Computed values

Calculations on a defect pair of As on a lattice site and Sb on a lattice site in Si-I (charge 0, atom: Sb with 3 Si at 2.56 to 2.57 Å and 1 As at 3.26 Å, part of the defect) with PBEsol ΔSCF on r2SCAN geometries (remark: such values missed their lab check, which had only other elements; one k-point can split like atoms by about 0.3 eV) yield a Sb 3d core-level binding energy shift relative to substitutional Sb on the Si site in charge state +1 of -1.02 eV.
Calculations on a Sb-for-La substitution in A-type La2O3 (charge -2, on the O site with 4 La at 2.37 to 2.45 Å, atom: Sb with 3 O at 2.17 to 2.30 Å, part of the defect) with HSE06 ΔSCF on r2SCAN geometries (remark: such values missed their lab check, which had only other elements) yield a Sb 3d core-level binding energy shift relative to substitutional Sb on the La site in charge state +2 of -2.22 eV.
Calculations on Sb on Sn's site next to Zn on Sn's site in rutile SnO2 in P42/mnm (charge -1, atom: Sb with 6 O at 1.94 to 2.04 Å, part of the defect) with HSE06 ΔSCF on r2SCAN geometries (remark: such values missed their lab check, which had only other elements) yield a Sb 3d core-level binding energy shift relative to substitutional Sb on the Sn site in charge state +1 of -0.99 eV.